First-principles data

r2SCAN run on ordered Ta0.75Nb0.25Pd [I4/mmm] finished: energy of formation = -0.3 eV/atom
BLYP run on ZrTiAg2Si4 [P4mm] finished: energy of formation = -0.1 eV/atom
HSE06 run on Cu3Ir4Ga2 [P-3m1] finished: energy of formation = -0.1 eV/atom
r2SCAN+rVV10 run on TaSeS [P2/m] finished: energy of formation = -1.1 eV/atom